| compound | symmetry | system | functional | remark | result |
|---|---|---|---|---|---|
| conversion of aqueous [Pb(H2O)6]²⁺ to [Pb(CH2N5)(H2O)4]⁺ with uptake of one CH2N5⁻ and loss of 2 H2O | - | ligand, in any protonation state: 5-aminotetrazolate | ωB97M-V/SMD//B3LYP-D4 with no outer waters | this method missed its lab check; the method's mean absolute error on like measurements is 8.1 log units | base-10 logarithm of the binding constant K at 25 °C 5.2; standard Gibbs free energy change for the reaction at 25 °C -29.6 kJ/mol |
| amorphous InGaZnO4 with a low mass density of 5.53 g cm⁻³ | - | O atom (neighbours Zn at 1.91 Å (which has 4 O), Zn at 2.04 Å (4 O), In at 2.18 Å (6 O), In at 2.25 Å (5 O)), quenched structure 1, no defects | r²SCAN ΔSCF | not checked against measurements; a learned potential made the glass | O 1s core-level binding energy shift relative to the O average in the defect-free film -0.33 eV |
| Li2PtSb | F-43m | r2SCAN-relaxed structure | PBEsol + Boltzmann transport with a constant mean free path | the same calculation in r2SCAN missed its lab check | ordinary low-field Hall coefficient R_H at 295 K (negative for electrons) 2.45 ×10⁻¹⁰ m³/C |
| isolated neutral Al–I atom pair | - | lowest-lying state found, classical elastic scattering, repulsive part of the interaction, vs. relative kinetic energy | scalar-relativistic CCSD(T) | not checked against measurements | momentum-transport cross section for collisions at 100 eV 4.20 Å²; momentum-transport cross section for collisions at 300 eV 2.42 Å² |
| gaseous V(OH)3 | - | name: trihydroxovanadium | CCSD(T)//ωB97X-D3(BJ) | not checked against measurements; a large triples correction | vertical IE 8.32 eV; IP_ad 7.48 eV |
| an isolated pair of neutral V and Pt atoms | - | lowest electronic state found, the interaction energy over the bare nuclei's repulsion | scalar-relativistic r²SCAN | not checked against measurements | screening function of the repulsive pair potential at 0.7 Å 0.0192; screening function of the repulsive pair potential at 0.8 Å 0.0125; screening function of the repulsive pair potential at 0.9 Å 0.00827 |
| layered hexagonal (held flat) Al0.83Sc0.17N with Y on 8.33% of the cation sites | - | stress-free, one quasi-random Al36Sc8Y4N48 cell | r²SCAN+rVV10 | not checked against measurements | ΔE relative to wurtzite 152.8 meV per formula unit |
| atomic N adlayer on the Si/Ti-terminated C54-TiSi2(131) surface (a < b < c) | - | 1.11 nm² of surface per periodic cell | RPBE//rev-vdW-DF2 | not checked against measurements; the surface itself rearranges | average formation energy per adsorbate at a coverage of 16.3 nm⁻², relative to gas-phase N2 -0.66 eV |